Simulation summary

compound	symmetry	system	method	remark	result	measured
HfW2TiO8	Cmm2	H substituting for O (site 1 of 4), 12.5% H	r2SCAN meta-GGA	-	lattice parameter b 6.869 angstrom; cell parameter along the c axis 5.824 angstrom	-
BaInGaO₄	Imma	-	MACE-MPA-0 (machine-learned potential)	-	E_form -2.00 eV/atom	-
Ti₃Sn	Pm3̄m	silicon atom occupying a titanium lattice site, 1 in 24	r2SCAN meta-GGA	-	⟨dNN⟩ (dopant site, 12-fold coordination) 2.885 angstrom; relative change in mean atomic volume -0.787 %	-
AgCu4	P4/mmm	(101) surface, 10.6 Å film	r2SCAN meta-GGA	-	surface energy γ 1.56 J/m²	-
Sc2S2Se	Immm	Ti substituting for Sc, 1 in 18	HSE06 hybrid DFT	doubtful	theoretical largest eigenvalue gap in the neighborhood of the Fermi level 1.784 eV; theoretical electronic gap between occupied and empty levels 1.784 eV	-
NpCl3	P63/m	(0001) surface, 4.2 Å film	r2SCAN meta-GGA	-	valence band maximum below the vacuum level 5.17 eV	-
As₂SSe₂	R3̄m	-	PBEsol+D3(BJ)	-	cell volume per atom 21.0 Å^3/atom	-
WRu2Si	P4/mmm	(110) surface, 6.0 Å film	MVS	-	theoretical electronic band gap 0.00 eV	-
Y₂Pt₃PdCd₂	Cm	-	vdW-DF2	-	average DOS within approximately ±0.4 eV of the Fermi level 0.396 states/eV per atom	-
Al₃B₃N₃SbP₂	P31m	-	r2SCAN+SOC	doubtful: it includes the strain energy of another functional's geometry	ΔH_mix relative to AlBNP (P3m1) and AlBNSb (P3m1) -2.177 meV atom⁻¹	-
Cd₅Hg₇S₁₂	Pm	-	DFT (PBEsol)	-	ΔH_mix relative to CdS (R3m) and HgS (R3m) 3.901 meV atom⁻¹	-
ordered Hf₁.₅Zr₀.₅TiNi	I4mm	-	optB88-vdW	-	theoretical electronic band gap 0.00 eV	-
Hf6PdAs2	P31m	Ta substituting for Hf (4-fold site), 1 in 18	r2SCAN meta-GGA	-	average DOS within approximately ±0.4 eV of the Fermi level 0.554 states/eV per atom	-
LaSc₂In₃	P4/mmm	-	TM	-	average DOS within approximately ±0.2 eV of the Fermi level 0.636 states/eV per atom	-
CoSb₂O₆	P3̄1m	neutral antimony monovacancy, 27-atom cell, from the pure elements	DFT (PBEsol)	not the ground state	E_form 6.06 eV	-
CsCdInP₂(100) surface	C2/m	6.8 Å film	rev-vdW-DF2	-	theoretical electronic band gap 0.75 eV	-
Ca₂Mg₃ZnIn	P1̄	-	HSE06 hybrid DFT	-	E_form -0.21 eV/atom	-
TiZn₆(0001) surface	R3̄m	20.7 Å film	DFT (PBEsol)	-	workfunction 3.97 eV	-
TiV2C2	R-3m	-	r2SCAN+D3(BJ)	-	E_form -0.79 eV/atom	-
MgPdF₆	R3̄	-	PET-MAD-S 1.6+D3(BJ) (machine-learned potential)	-	E_form -2.36 eV/atom	-
Ti₈Ta₄CoNi₃	I4/mmm	-	MACE-MPA-0 (machine-learned potential)	-	E_form -0.18 eV/atom	-
VW₃N₄(100) surface	Imm2	5.7 Å film	r2SCAN meta-GGA	-	workfunction 4.67 eV	-
Rh₂CoSe₆	-	(100) surface slab, about 9 Å thick (on the ordered crystal's own axes), with Te for the outermost Se	DFT-LDA	-	workfunction 4.76 eV	-
BaS	F4̄3m	-	HSE06 hybrid DFT	-	theoretical electronic band gap 3.67 eV	BaS (NaCl structure, Fm-3m): band gap 3.81 eV (2 K, indirect, X-Gamma)
L12 Pt3Sn	Pm-3m	(111) surface, 11.6 Å film	DFT (PBEsol)	-	workfunction 5.26 eV	-
Nb14PtSn	Cmmm	-	DFT-LDA	doubtful: it includes the strain energy of another functional's geometry	E_form -0.09 eV/atom	-
Fe3Al2Si3	P-1	Co substituting for Al (15-fold site), 1 in 8	DFT (PBEsol)	-	total spin magnetic moment of the cell 2.008 μB; largest single-site spin moment (m_max) 1.171 μB	-
ordered MgSe₀.₈Te₀.₂(100) surface	I4̄m2	6.4 Å film	HSE06 hybrid DFT	-	valence band maximum below the vacuum level 5.91 eV	-
LaOH	R-3m	-	M06-SX	-	theoretical largest eigenvalue gap in the neighborhood of the Fermi level 4.329 eV; theoretical electronic gap between occupied and empty levels 4.329 eV	-
Hf₂ZrN₄	Cmcm	-	DFT (PBEsol)	-	K0 251 GPa	-
Mn₃Co	Pm3̄m	iridium atom occupying a cobalt lattice site, 1 in 8	r2SCAN meta-GGA	doubtful: it includes the strain energy of another functional's geometry	substitutional energy -0.43 eV	-
Sc2Ag2HfZrS8	C2/m	-	HSE06 hybrid DFT	-	mean interatomic distance between zirconium and its 6 nearest neighbouring atoms 2.570 angstrom; mean interatomic distance between hafnium and its 6 nearest neighbouring atoms 2.546 angstrom	-